DFT results

formula & space group & system & functional & mean density of states in a window of roughly ±0.2 eV centred on E_F [states/eV per atom] \\
\hline
cobalt aluminide & #198 & biaxial ε_∥ = +3.6%, (111) plane & r2SCAN & 0.720 \\